r2SCAN+rVV10 run on adsorbate-free InP(110), neutral As atom on P's site, 1.47 nm² cell (remark: this method missed its lab check) finished: E_seg (layer 6 → top layer), negative if favorable = -0.23 eV, ΔE_seg from layer 6 to layer 2, negative when the atom prefers layer 2 = -0.01 eV, total-energy difference E_3rd layer − E_6th layer = -0.04 eV, layer-6-to-layer-4 segregation energy, negative values favour segregation = 0.00 eV
HSE06-D3(BJ)//r2SCAN+rVV10 run on clean InAs(110), neutral C atom on As's site, 1.57 nm² cell (remark: r2SCAN+rVV10 missed its lab check; its electronic state is in doubt) finished: E_seg (layer 6 → top layer), negative if favorable = -0.16 eV, ΔE_seg from layer 6 to layer 2, negative when the atom prefers layer 2 = -0.08 eV, total-energy difference E_3rd layer − E_6th layer = 0.11 eV, layer-6-to-layer-4 segregation energy, negative values favour segregation = -0.03 eV
HSE06-D3(BJ)//r2SCAN+rVV10 run on adsorbate-free InSb(110), neutral Mg atom on In's site, 1.80 nm² cell (remark: r2SCAN+rVV10 missed its lab check; its electronic state is in doubt) finished: E_seg (layer 6 → top layer), negative if favorable = -0.09 eV, ΔE_seg from layer 6 to layer 2, negative when the atom prefers layer 2 = 0.01 eV, total-energy difference E_3rd layer − E_6th layer = 0.00 eV, layer-6-to-layer-4 segregation energy, negative values favour segregation = -0.02 eV
HSE06-D3(BJ)//r2SCAN+rVV10 run on clean InSb(110), neutral As atom on Sb's site, 1.80 nm² cell (remark: r2SCAN+rVV10 missed its lab check) finished: E_seg (layer 6 → top layer), negative if favorable = 0.06 eV, ΔE_seg from layer 6 to layer 2, negative when the atom prefers layer 2 = -0.04 eV, total-energy difference E_3rd layer − E_6th layer = 0.04 eV, layer-6-to-layer-4 segregation energy, negative values favour segregation = 0.00 eV
rev-vdW-DF2//r2SCAN+rVV10 run on adsorbate-free AlN(10-10), neutral B atom on Al's site, 1.23 nm² cell (remark: r2SCAN+rVV10 missed its lab check) finished: E_seg (layer 6 → top layer), negative if favorable = -2.11 eV, ΔE_seg from layer 6 to layer 2, negative when the atom prefers layer 2 = -0.53 eV, total-energy difference E_3rd layer − E_6th layer = -0.11 eV, layer-6-to-layer-4 segregation energy, negative values favour segregation = -0.11 eV